First-principles data

Compound  System  Theory  Remark  Impurity segregation energy with respect to the substitutional position in bulk Cu (negative = attractive) [eV]
Si at the Σ5 (210)[001] symmetric tilt grain boundary in fcc Cu  substituting for Cu 1.1 Å from the boundary plane, one solute atom per 0.86 nm²  r2SCAN  this method missed its lab check  -0.38